At the r²SCAN level, Cu3Au-type Mg₃In (r2SCAN structure) shows an areal ballistic conductance for transport normal to the (001) plane of 0.764 ×10¹⁵ S/m², an areal ballistic conductance for transport normal to the (110) plane of 0.783 ×10¹⁵ S/m² and an areal ballistic conductance for transport normal to the (111) plane of 0.778 ×10¹⁵ S/m².
According to ωB97M-V//PBE0-D3(BJ), the gas-phase reaction SnBr3 → SnBr2 + Br has a bond dissociation enthalpy at 298 K of 134.1 kJ mol⁻¹, a Gibbs free energy change of the reaction at 298 K and 1 bar of 97 kJ mol⁻¹, a Gibbs free energy change of the reaction at 500 K and 1 bar of 70 kJ mol⁻¹ and a Gibbs free energy change of the reaction at 700 K and 1 bar of 43 kJ mol⁻¹.
At the PBEsol ΔSCF on r2SCAN+rVV10 geometries level, an I atom (bonded to 3 Co of the surface) of reacted EtI (split into C2H5 (on Co) and I (on Co)) on Co(0001) (clean surface) (coverage 1.19 per nm²) (remark: not checked against measurements; other products may be lower) shows a core-level I 3d5/2 binding-energy shift (relative to I bonded to C in gaseous EtI, after adding the adsorbate-free surface's work function) of -1.61 eV.
According to HSE06 ΔSCF on r2SCAN+rVV10 geometries, a surface O atom (bonded to H and 2 Hf; 0.3 Å below the adsorbate-free surface's top heavy atom) beside intact adsorbed aniline on HfO₂(-111) (monoclinic, hydroxylated, 2.3 terminal OH nm⁻² + 2.3 bridging OH nm⁻²) (coverage 0.76 per nm²) (remark: its lab check passed, but had no case like this) has a BE(O 1s) relative to E_vac of the surface prior to adsorption (single-line experimental calibration) of 536.36 eV and an E_B(O 1s) − E_B(substrate O 1s) of 1.16 eV.
At the rev-vdW-DF2 level, SiN(CH3)2 adsorbed on Si-terminated Mo5Si3(110) shows a shortest adsorbate-to-substrate Si–Mo bond distance of 2.42 angstrom, a minimum Si(ads)-Si(surf) bond distance of 2.78 angstrom, a C–N bond distance in the adsorbate of 1.46 angstrom and a N–Si bond distance in the adsorbate of 1.71 angstrom.
At the r2SCAN+rVV10 on rescaled PBEsol geometries level, the open ledge along [11-2] on the (111) surface terminated by the N layer of cubic titanium mononitride in Fm-3m (unreconstructed, one layer high, from the vicinal (153) surface with terraces 4.5 Å wide, lowest-energy edge termination in PBEsol at midway chemical potentials, whose least coordinated atom is N with 3 neighbours, with 1 fewer N atom per period than the crystal and its terraces would have) (remark: such dipoles came out smaller than the few measured ones) shows an electric dipole moment of one repeat length of step (positive for work function change ΔΦ < 0) of 2.382 D.
According to PBEsol on HSE06 geometries, the model's 16 Al atoms bonded to four N in the Al0.25Ga0.75N in a stack of SiO₂/Al₀.₂₅Ga₀.₇₅N system (polar Al₀.₂₅Ga₀.₇₅N orientations) (remark: atoms' shifts narrowly missed their lab check; one small model of the interface; the frozen core made Al's shifts 12% off in test molecules) has a mean initial-state ΔBE(Al 2p) relative to the Al₀.₂₅Ga₀.₇₅N interior average of 0.00 eV, a minimum initial-state Al 2p core-level shift relative to the mean line inside the Al₀.₂₅Ga₀.₇₅N of -0.36 eV and a highest initial-state Al 2p core-level shift with respect to the mean in the Al₀.₂₅Ga₀.₇₅N interior of 0.27 eV.
According to HISS, a defect pair of substitutional Al and substitutional Au (AlSi–AuSi) in silicon (net spin 1 μB at charge -1 and 0 μB at charge -2) (remark: this method missed its lab check) has a (−/2−) double acceptor level above the valence band of 1.19 eV and a (−/2−) double acceptor level below the conduction band of 0.23 eV.
According to optB88-vdW//r2SCAN+rVV10, the reaction Hf(MeCp)2Me(OMe) → Hf(MeCp)2(OMe)* + Me* (Hf(MeCp)2Me(OMe) = methoxo(methyl)bis(methylcyclopentadienyl)hafnium) on bare Mo(110) (1.12 nm² cell) (remark: r2SCAN+rVV10 missed its lab check on barriers) has a transition-state energy relative to the separated reactants of -1.42 eV.
According to HSE06, orthorhombic lutetium monosilicide in Cmcm (remark: not checked against measurements) has an areal ballistic conductance for transport normal to the (001) plane of 0.765 ×10¹⁵ S/m², an areal ballistic conductance for transport normal to the (100) plane of 0.229 ×10¹⁵ S/m², an areal ballistic conductance for transport normal to the (010) plane of 0.301 ×10¹⁵ S/m², an areal ballistic conductance for transport normal to the (110) plane of 0.244 ×10¹⁵ S/m², an areal ballistic conductance for transport normal to the (101) plane of 0.590 ×10¹⁵ S/m² and an areal ballistic conductance for transport normal to the (011) plane of 0.723 ×10¹⁵ S/m².
At the GGA-PBEsol level, the band of the C-N stretch of NH bonded to C and Ru (mixed with the bend of CH bonded to two C and Ru; one mode per cell) at the reacting site after the step aniline → NHPh* + H* (aniline dissociates at a bond to H) on bare Ru(0001) (1.0 nm² cell) (remark: the product may have lower forms) shows an average interatomic distance in the bonds that stretch of 1.369 angstrom.
At the LDA level, wurtzite AlN with Hf on 8.33% of the cation sites and C on 8.33% of the anion sites (stress-free, one quasi-random Al44Hf4C4N44 cell, single domain) (remark: not checked against measurements) shows a stress-form piezoelectric constant (e33) of 2.30 C/m², a stress-form piezoelectric constant (e31) of -0.77 C/m², a stress-form piezoelectric constant (e15) of -0.28 C/m² and a piezoelectric stress constant e31,f of a clamped thin film of -1.57 C/m².